Q: What does rev-vdW-DF2//r2SCAN+rVV10 give for the reaction Zn (adatom) + Al (top layer) → Zn (top layer) + Al (adatom) (an adatom's exchange into the top layer) on clean AlAs(110) surface (1.36 nm² cell) (remark: not checked against measurements)?
A: The energy of reaction is 0.79 eV and the reaction energy to the product, at the best site found is 0.22 eV.

Q: What does HSE06-D3(BJ)//r2SCAN+rVV10 give for the etch step (*Si)SiF3 + F(g) → *Si• + SiF4(g) (F• breaking the last Si-Si back bond; once the site has reacted with 2 F2) on Si(100)(2×1)-F, one F atop each dimer atom (1.18 nm² cell) (remark: not checked against measurements; its electronic state is in doubt)?
A: The final-state energy before desorption, relative to the separated reactants is -4.64 eV and the energy change on desorption of the gaseous product is 0.40 eV.